Simulation summary

According to r2SCAN+SOC, neutral W on the Ru site in Ge2RuW [Fm-3m, No. 225] (32-atom cell) has a mean density of states in a window of roughly ±0.4 eV centred on E_F of 0.795 states/eV per atom.
According to DFT-PBEsol, a substitutional In impurity at the Mg site (next to 2 Ag, 6 Au and 6 Mg) in Ag2Au2Mg3 [C2/m, No. 12] (1 in 12) has a mean density of states in a window of roughly ±0.4 eV centred on E_F of 0.276 states/eV per atom.
According to DFT (LDA), AlFe3Y2 [P6_3/mmc, No. 194] has a mean density of states in a window of roughly ±0.4 eV centred on E_F of 1.161 states/eV per atom, a spin polarization near the Fermi level of -39.60 % and a largest on-site spin moment of 1.773 μB.
At the MVS level, a substitutional C impurity at the P site (5-fold site) in beta-P2W (4.17% C) shows a mean density of states in a window of roughly ±0.4 eV centred on E_F of 0.182 states/eV per atom.
At the DFT-r2SCAN level, Ag3AuTa6 [Amm2, No. 38] shows a mean density of states in a window of roughly ±0.4 eV centred on E_F of 0.559 states/eV per atom, a Voigt–Reuss–Hill shear modulus of 70.50 GPa, a Young's modulus (Voigt–Reuss–Hill average) of 187.4 GPa, a mixing energy relative to Ta3Ag2 and Ta3Au2 in the I4/mmm structure of -6.720 meV per atom, a Poisson's ratio (Hill) of 0.329 and a polycrystalline longitudinal sound velocity of 4.262 km s⁻¹.
At the DFT-r2SCAN level, As4Ba4Bi3Pd8Sb [Amm2, No. 38] shows a mean density of states in a window of roughly ±0.4 eV centred on E_F of 0.411 states/eV per atom and a mixing energy relative to BaPd2AsSb and BaPd2AsBi in the I4/mmm structure of -0.146 meV per atom.
At the rev-vdW-DF2 level, Br substituting for Te in Pt2Se3Te [P2/m] (1 in 4) shows a mean density of states in a window of roughly ±0.4 eV centred on E_F of 0.344 states/eV per atom.
At the HISS level, C2Hf8N3 [C2/m, No. 12] shows a mean density of states in a window of roughly ±0.4 eV centred on E_F of 0.300 states/eV per atom.
According to MS1, a substitutional Ge impurity at the In site in Hf3InZr3 [P6_3/m, No. 176] (1 in 4) has a mean density of states in a window of roughly ±0.4 eV centred on E_F of 0.960 states/eV per atom.
According to DFT-PBEsol, Mn3NbTi2 [P4/mmm, No. 123] has a mean density of states in a window of roughly ±0.4 eV centred on E_F of 0.959 states/eV per atom, a spin polarization near the Fermi level of -2.20 % and a largest on-site spin moment of 0.100 μB.
At the AM05 level, D0c AlPt3 shows a mean density of states in a window of roughly ±0.4 eV centred on E_F of 0.514 states/eV per atom.
According to r2SCAN+SOC, a substitutional Si impurity at the As site in As3Y5 [P-31m, No. 162] (1 in 18) has a mean density of states in a window of roughly ±0.4 eV centred on E_F of 0.668 states/eV per atom.
According to DFT-r2SCAN, AgAs2BaCu [P4/nmm, No. 129] has a mean density of states in a window of roughly ±0.4 eV centred on E_F of 0.382 states/eV per atom.
According to DFT-PBEsol, LaPt3Sb [I4mm, No. 107] has a mean density of states in a window of roughly ±0.4 eV centred on E_F of 0.495 states/eV per atom.
According to MS0, a substitutional La impurity at the Ba site in Ba4Ca5 [I4/mmm, No. 139] (1 in 12) has a mean density of states in a window of roughly ±0.4 eV centred on E_F of 1.425 states/eV per atom.
According to DFT-HSE06, a substitutional Ag impurity at the Ru site in Al5Mo2Ru [P4/mmm, No. 123] (1 in 4) has a mean density of states in a window of roughly ±0.4 eV centred on E_F of 0.395 states/eV per atom.
At the DFT-r2SCAN level, a substitutional Na impurity at the Ca site (5-fold site) in Au2Ca4Ge [R-3m, No. 166] (6.25% Na) shows a mean density of states in a window of roughly ±0.4 eV centred on E_F of 0.333 states/eV per atom.
At the r2SCAN-L level, a substitutional La impurity at the Sr site in AgO6Sr2W [C2/m, No. 12] (1 in 6) shows a mean density of states in a window of roughly ±0.4 eV centred on E_F of 0.213 states/eV per atom.
According to r2SCAN+SOC, a neutral vacant Mg site (11-fold site) in Mg5Sn2 [C2/c, No. 15] (28-atom cell) has a mean density of states in a window of roughly ±0.4 eV centred on E_F of 0.319 states/eV per atom.
According to DFT-r2SCAN, Se substituting for S in TiS [P63/mmc] (12.5% Se) has a mean density of states in a window of roughly ±0.4 eV centred on E_F of 0.631 states/eV per atom.
According to DFT-PBEsol, LaO4Sc2 [Fd-3m, No. 227] has a mean density of states in a window of roughly ±0.4 eV centred on E_F of 0.382 states/eV per atom.
According to DFT-HSE06, a neutral La interstitial in LaPtAlSi2 [I4mm] (45-atom cell) has a mean density of states in a window of roughly ±0.4 eV centred on E_F of 0.297 states/eV per atom.
According to DFT-PBEsol, a neutral vacant Mg site in La2MgNY [P4/mmm, No. 123] (30-atom cell) has a mean density of states in a window of roughly ±0.4 eV centred on E_F of 0.911 states/eV per atom.
At the DFT-PBEsol level, neutral Pd on the Sb site (10-fold site) in Pd4Sb4Sr3 [Pmmm, No. 47] (33-atom cell) shows a mean density of states in a window of roughly ±0.4 eV centred on E_F of 0.376 states/eV per atom.